{"formula": "rhombohedral ordered Mg0.5Cd0.25Zn0.25Te", "sg": "R3m, #160", "xc": "mBEEF", "remark": "doubtful: it includes the strain energy of another functional's geometry", "enthalpy of formation [eV atom⁻¹]": -0.77}
{"formula": "orthorhombic Cu2Ni3Co (100)", "sg": "Pmn2_1, #31", "case": "7.4 Å film", "xc": "HSE06", "magnetization M [μB/atom]": 0.74}
{"formula": "ScSbSeTe2", "sg": "C2/m", "case": "sheet, 2 layers", "xc": "HSE06+D3", "m_e* [mₑ]": 0.38}
{"formula": "MnPt3O8", "case": "neutral O vacancy (next to 3 Pt) in a sheet, 36-atom cell", "xc": "r²SCAN+rVV10", "remark": "not the ground state", "calculated widest DOS gap near the Fermi level E_F [eV]": 1.409, "calculated gap between the highest occupied and lowest unoccupied levels [eV]": 1.409}
{"formula": "rhombohedral Bi2Sr3", "sg": "R-3c, #167", "xc": "r2SCAN", "m_e* [mₑ]": 0.15}
{"formula": "rhombohedral VZrHf2N4", "sg": "R3m, #160", "case": "Sc_Hf (site 2 of 2), 1 in 8", "xc": "r2SCAN", "remark": "doubtful: it includes the strain energy of another functional's geometry", "substitution energy [eV]": -1.24}
{"formula": "trigonal Al4Se3SCl4", "sg": "P3m1, #156", "xc": "rev-vdW-DF2", "polycrystalline shear modulus in the Voigt-Reuss-Hill approximation [GPa]": 13.60, "E_VRH [GPa]": 34.45, "stiffness matrix element C11 [GPa]": 75.84, "stiffness matrix element C12 [GPa]": 22.48, "stiffness matrix element C13 [GPa]": 6.08, "stiffness matrix element C33 [GPa]": 29.88}
{"formula": "Sb2Se3", "case": "sheet", "xc": "r²SCAN+D4", "hole eff. mass (directional harmonic avg.) [mₑ]": 0.527}
{"formula": "trigonal Al4In3TiN8", "sg": "P3m1, #156", "xc": "mBEEF", "remark": "doubtful: it includes the strain energy of another functional's geometry", "energy relative to the composition-weighted average of TiAlN2 and InAlN2 in their P3m1 forms [meV per atom]": 11.65}
{"formula": "rhombohedral DyNaSe2 (11-20)", "sg": "R-3m, #166", "case": "4.1 Å film", "xc": "SCAN+rVV10", "electron affinity [eV]": 5.02}
{"formula": "tetragonal Nb4TaSr2O9", "sg": "P4/mmm, #123", "case": "N_O (next to 2 Ta), 1 in 18", "xc": "MACE-MPA-0 (machine-learned potential)", "substitution energy [eV]": 2.58}
{"formula": "tetragonal ScAsTe (100)", "sg": "P4/nmm, #129", "case": "5.8 Å film", "xc": "LDA", "work function φ [eV]": 4.82}